Calculated properties

Within r²SCAN+rVV10, Mg2Na3PaTe6 [C2/m] is found to have an energy of formation of -1.1 eV/atom.